Compound	Symmetry	Case	Functional	Result
Sr2PdH4	I4/mmm	-	SevenNet-l3i5+D3(BJ) (machine-learned potential)	energy of formation -0.56 eV/atom
ordered Hf3Te0.75S0.25	P1	+3.6% biaxial strain parallel to (001)	OFR2	density of states within about 0.4 eV of the Fermi level 0.686 states/eV per atom